Calculated properties

DFT-r2SCAN run on O vacancy near an interface of the HfO2/SiO2/Si(001) stack, 2.6 Å into the amorphous SiO2 from interface 1, the upper (001) face of Si against SiO2, total charge 0, reaction: among the atoms of Si-Si + HF, a step that breaks F-H and forms Hf-O, O-Hf, Si-H and Si-F (remark: one path at one site in one model; the reactants have a lower arrangement; not checked against measurements) finished: EFS − EIS = -3.74 eV